## Li2Ni3GaO8 (space group C2/m)
r2SCAN+U results
Nv at 300 K: 4.3e+19 per cm³
energy separation to the next valence band of the same spin: 0.86 eV
energy offset to the valence-band maximum of the other spin channel: 0.95 eV

## Mg₇NiSi₄O₁₆ (space group #2)
r2SCAN+U results
Nv at 300 K: 3.2e+20 per cm³
energy separation to the next valence band of the same spin: 0.29 eV
energy offset to the valence-band maximum of the other spin channel: 0.50 eV